| Crystal | Symmetry | System | Theory | Remark | Result |
|---|---|---|---|---|---|
| reaction of the F⁻ anion with ScCl2(H2O)–NHSc(OH)2(H2O) (model compound for ScN) that cleaves the Sc–N linkage in water | - | 3 additional explicit water molecules, 1 M etchant, pathway in which the metal first binds the incoming group | ωB97M-V/SMD//B3LYP-D4 | this method missed its lab check; the metal has fewer neighbors than in many solids, so may react far more easily than its film; the metal may hold too few waters; ωB97M-V's barriers on metals are below measured ones; forms with a further bridge, which can be much lower, were left out | gas-phase electronic contribution to ΔG‡ at 25 °C -22.4 kJ mol⁻¹; continuum solvation correction ΔΔG_solv to the free-energy barrier at 25 °C 81.4 kJ mol⁻¹; zero-point vibrational energy (ZPVE) contribution to the Gibbs energy of activation at 25 °C -0.7 kJ mol⁻¹; thermal enthalpy term ΔH‡_therm of the Gibbs energy of activation at 25 °C -4.3 kJ mol⁻¹; activation entropy term −TΔS‡ at 25 °C 9.2 kJ mol⁻¹ |
| FeCo | Pm-3m, cubic | pure shear stress on the (110) plane in the [001] direction | r2SCAN | - | shear force per unit deformed area at 1.4% shear strain 2.17 GPa; shear force per unit deformed area at 3.5% shear strain 5.34 GPa; shear force per unit deformed area at 7% shear strain 10.2 GPa; shear force per unit deformed area at 10.5% shear strain 14.3 GPa; shear force per unit deformed area at 14% shear strain 17.6 GPa; shear force per unit deformed area at 17.5% shear strain 19.8 GPa |
| elementary step CH2CHCH* → CHCHCH* + H* on δ-phase Ni2Si(100) in the b < a < c axis setting (Ni termination) with Si pre-adsorbed at 15.3 per nm² | - | A = 1.05 nm² | RPBE//rev-vdW-DF2 | - | activation energy of the reverse reaction from the separately adsorbed products 1.26 eV; transition-state energy relative to that on the clean surface, both referenced to the gas phase 0.40 eV |
| interfacial Al at coincident Rh(111)/TiN(001) | - | areal solute density 1/1.00 nm⁻², commensurate 16:11 surface cells, θ = 4.3°, ε(TiN) = 2.4%, -0.8% | PBEsol | not checked against measurements; an idealized interface, with no sites tried inside the TiN | minimum segregation energy over all sites, relative to a substitutional site in bulk Rh (negative if bound) -0.16 eV |
| Al3Zr | I4/mmm | free-standing 1.22 nm thick (101) film, D023 structure, 25 atomic layers, both faces Al-terminated and cut 0.49 Å above the next Al layer | r2SCAN | not checked against measurements | E − E_bulk per atom (0 K, μ of excess atoms set to that of metallic Al) 0.339 eV per atom; surface energy per nominal area at 0 K (excess atoms referenced to Al metal) 1.92 J/m^2 |
| ZnGaInO4 | P2/m, monoclinic | manganese atom occupying a gallium lattice site (Mn_Ga), Ga and Zn ordered in rows, charge -1, spin 5/2, about Cs symmetry, nucleus: Mn with 5 O at 2.06 to 2.27 Å, part of the defect and with the most spin | DD-PBE0 on HSE06 geometries | - | spin-up minus spin-down electron count in the atom's Voronoi cell 4.631 electrons |
| 5-atom niobium cluster on the (100) surface of copper | - | adsorbed without reacting with the surface | RPBE | the same calculation in r2SCAN+rVV10 missed its lab check | energy of the non-flat (heaped or upright) geometry referenced to the flat-lying geometry -0.14 eV |
| the reactant complex of the gas-phase ligand exchange Cu(P(CH3)3)(acac) + SiH3N(CH3)2 → Cu(N(CH3)2)(P(CH3)3) + SiH3OC(CH3)(CHC(CH3)(O)) | - | singlet; acac: acetylacetonate | PW6B95-D3(BJ)//ωB97X-D3(BJ) | not checked against measurements | H − H(separated reactants) at 298 K -40.0 kJ mol⁻¹ |
| amorphous indium gallium zinc oxide with an atomic ratio of In:Ga:Zn = 3:1:2 | - | O atom (bonded to 2 In and 1 Zn; to 3 In and 1 Zn without the defect; 2.63 Å from the defect) at an O vacancy with one H 4.0 Å away (charge -1; as H on metal; the missing O was bonded to 2 In and 2 Zn; the metals nearest to the vacant site are In at 1.3 Å, In at 1.7 Å, In at 2.8 Å, Zn at 3.8 Å and Ga at 3.8 Å) | r2SCAN | such values missed their lab check; a learned potential made the glass; metals trap two of the electrons, and in HSE06 such forms are almost never as stable as charge +1 | ¹⁷O quadrupolar coupling constant C_Q 5.29 MHz; electric-field-gradient (EFG) asymmetry η 0.42 |
| aqueous conversion of [Ta(C4H3O6)(OH)4]²⁻ (octahedral, singlet, ligand bound by 1 alcohol O and 1 carboxyl O, protonated at alcohol O) to [TaO(C4H3O6)(OH)2]²⁻ (octahedral, singlet, ligand bound by 1 alcohol O and 2 carboxyl O, protonated at alcohol O) | - | balanced by liquid water; ligand, in any protonation state: L-tartrate | ωB97M-V/SMD//B3LYP-D4 with 12 explicit outer waters and a learned potential's vibrations | not checked against measurements; unsure by about 10 kJ/mol | standard-state Gibbs free energy change (25 °C) 0.0 kJ mol⁻¹ |
| Nb | Im-3m, cubic | manganese diffusing interstitially | optB86b-vdW on r2SCAN geometries | not checked against measurements; a lower path may be missing; activation energies built on it missed their lab check | migration energy for three-dimensional diffusion 0.12 eV |
| initially bare 4H-SiC(11-20), after adsorbing 3.7 F per nm² | - | reaction HF(g) → F(surface) + 1/2 H2(g), 1.07 nm² cell | rev-vdW-DF2//r2SCAN+rVV10 | r2SCAN+rVV10 missed its lab check on metals | average reaction energy from zero to this coverage -1.68 eV |
| α-cristobalite SiO2(101) surface with 4.9 single silanol groups per nm² | - | Si atom (in Cl2Si; bonded to 2 Cl, and to 2 O of the surface) of the adsorbed product of the step O-H* + O-SiCl3* → (O)2SiCl2* + HCl (earlier: SiCl4 binds at O-H and loses Cl as HCl), at a coverage of 0.61/nm² | r2SCAN+rVV10 | the product may have lower forms | bonded Si–Cl distance 2.04 Å; smallest r(Si–O) to a substrate atom 1.61 Å; longest adsorbate–surface Si–O bond 1.62 Å; height along the surface normal, measured from the adsorbate-free slab's topmost heavy atom 0.6 Å |
| bare m-HfO2(001) surface | - | surface Hf atom (bonded to 6 O, and to F of the adsorbate; 1.1 Å below the adsorbate-free surface's top heavy atom) beside reacted BF3 (split into BF2 (on Hf and O) and F (on Hf)), at a coverage of 0.95/nm² | r2SCAN ΔSCF on r2SCAN+rVV10 geometries | its lab check passed, but had no case like this; the surface is metastable, as it has a lower form; other products may be lower; less sure for a transition metal in a compound | Hf 4f7/2 relative binding energy (substrate line set to zero) 0.02 eV; Hf 4f7/2 initial-state shift vs. the substrate line -0.17 eV; final-state contribution to the Hf 4f7/2 core-level shift relative to the substrate peak 0.19 eV |
| non-crystalline In-Zn oxide of metal composition In:Zn = 1:5 | - | Zn atom (bonded to 4 O; 3.79 Å from the defect) at an O vacancy (charge +2; the missing O was bonded to 1 In and 2 Zn; nearest metals In at 2.1 Å, Zn at 2.3 Å, Zn at 2.4 Å, Zn at 3.1 Å and Zn at 3.1 Å) | r2SCAN | such values missed their lab check; a learned potential made the glass | electric quadrupole interaction constant C_Q(⁶⁷Zn) 33.5 MHz; electric-field-gradient (EFG) asymmetry η 0.12 |
| amorphous indium gallium zinc oxide with an atomic ratio of In:Ga:Zn = 5:1:3 | - | In atom (bonded to 5 O; 3.36 Å from the defect) at an O vacancy with one H 2.5 Å away (charge -1; as H on metal; the missing O was bonded to 3 In and 1 Zn; the metals nearest to the vacant site are In at 1.6 Å, In at 1.8 Å, Zn at 2.7 Å, In at 2.7 Å and In at 3.3 Å) | LAK on r2SCAN geometries | such values missed their lab check, which had only other elements; a learned potential made the glass; metals trap two of the electrons, and in HSE06 such forms are almost never as stable as charge +1 | ¹¹⁵In C_Q -181 MHz |